Calculated properties

* interfacial Si vacancy (V_Si) at SiO<sub>2</sub>/Si(001), model 3, 4.8 Å deep on the Si side of interface 2, 4 Si bonds at the site: HSE06 hybrid DFT (remark: one site in one model; the defect moves or rebonds away from this site; this method missed its lab check) a<sub>iso</sub> (29Si, atom with the most spin, q = -1) -322.5 MHz